Simulation summary

gaseous SnCl3(NH2)⁻, doublet, anion of: amidotrichlorotin
functional: ωB97X-D3(BJ)
zero-point energy: 0.767 eV
harmonic frequency of the softest vibrational mode: 56 1/cm
highest harmonic frequency ω_max: 3638 1/cm